r²SCAN run on In2Hf5C3 [R-3m] finished: field gradient Vzz (In) = -25.6 ×10²¹ V/m², field gradient's asymmetry (In) = 0.00, quadrupole coupling size (In) = 478 MHz, highest NQR line (In) = 79.7 MHz
r²SCAN run on Al2GaCu [Cmcm] finished: field gradient Vzz (Cu) = -1.67 ×10²¹ V/m², field gradient's asymmetry (Cu) = 0.74, quadrupole coupling size (Cu) = 8.88 MHz, highest NQR line (Cu) = 4.83 MHz, field gradient Vzz (Ga) = 4.98 ×10²¹ V/m², field gradient's asymmetry (Ga) = 0.55
r2SCAN+rVV10 run on Cu2CeTl2Se4 [C2/m] finished: field gradient Vzz (Tl) = -2.51 ×10²¹ V/m², field gradient's asymmetry (Tl) = 0.01, field gradient Vzz (Cu) = 0.98 ×10²¹ V/m², field gradient's asymmetry (Cu) = 0.71, quadrupole coupling size (Cu) = 5.23 MHz, highest NQR line (Cu) = 2.82 MHz
r²SCAN run on Ga4MgCa [P-6m2] finished: field gradient Vzz (Ca) = 0.62 ×10²¹ V/m², field gradient's asymmetry (Ca) = 0.00, quadrupole coupling size (Ca) = 0.608 MHz, highest NQR line (Ca) = 0.130 MHz, field gradient Vzz (Mg) = -0.07 ×10²¹ V/m², field gradient's asymmetry (Mg) = 0.00
r²SCAN run on AuAgCaSi2 [I-4m2] finished: field gradient Vzz (Ca) = 0.43 ×10²¹ V/m², field gradient's asymmetry (Ca) = 0.00, quadrupole coupling size (Ca) = 0.426 MHz, highest NQR line (Ca) = 0.091 MHz, field gradient Vzz (Ag) = -1.52 ×10²¹ V/m², field gradient's asymmetry (Ag) = 0.00
r²SCAN run on RbGeF5 [P4/mmm] finished: field gradient Vzz (Rb) = -0.50 ×10²¹ V/m², field gradient's asymmetry (Rb) = 0.00, quadrupole coupling size (Rb) = 1.61 MHz, highest NQR line (Rb) = 0.804 MHz, field gradient Vzz (Ge) = 16.0 ×10²¹ V/m², field gradient's asymmetry (Ge) = 0.00
r2SCAN+U run on CoYSr2O6 [I4/mmm] finished: field gradient Vzz (Sr) = -1.76 ×10²¹ V/m², field gradient's asymmetry (Sr) = 0.00, quadrupole coupling size (Sr) = 12.9 MHz, highest NQR line (Sr) = 2.16 MHz, field gradient Vzz (Y) = 1.42 ×10²¹ V/m², field gradient's asymmetry (Y) = 0.00
r2SCAN+U run on Co2MnV3P6O24 [P1] finished: field gradient Vzz (Mn) = -8.20 ×10²¹ V/m², field gradient's asymmetry (Mn) = 0.42, quadrupole coupling size (Mn) = 65.5 MHz, highest NQR line (Mn) = 19.0 MHz